Calculated properties

Formula & Symmetry & System & Method & Remark & Result & experiment \\
\hline
VMoO5 & P4/n & -2.4% biaxial strain in the (001) plane & r2SCAN meta-GGA & - & total magnetic moment per atom 0.14 Bohr magnetons per atom & - \\
Co$_{2}$NCl & P3m1 & - & MACE-MPA-0 (machine-learned potential) & doubtful: it relaxed to a cell whose proportions differ from the given one's by over 8% & formation enthalpy -0.03 eV per atom & - \\
ZrSnS3Se & P3m1 & +0.75% biaxial strain in the (0001) plane & rev-vdW-DF2 & - & calculated E$_{g}$ 0.49 eV & - \\
hafnon (HfSiO$_{4}$) & - & +1.2% uniaxial strain along [100] & HSE06@PBE & - & calculated E$_{g}$ 7.23 eV & unstrained HfSiO4 (amorphous): band gap = 6.0 eV \\
ordered Mg$_{0.75}$Zn$_{0.25}$O & Pmm2 & -0.75% biaxial strain in the (010) plane & GGA-PBEsol & - & longest O bond length in the first coordination shell 2.128 Å; strain along the (010) plane normal 0.564 % & - \\
SrMgF$_{4}$ & P4/mmm & - & HSE06@PBE & - & calculated direct gap E$_{g}$,dir 7.951 eV & - \\
NaSrCo2F7 & Imma & - & PBE+U & - & a 7.474 Å; cell length b 7.703 Å; cell parameter along the c axis 10.61 Å & - \\
KFe2BiAs & I4mm & +2.25% biaxial strain in the (100) plane & WC & doubtful & total energy per atom referenced to zero strain -0.177 meV atom⁻¹ & - \\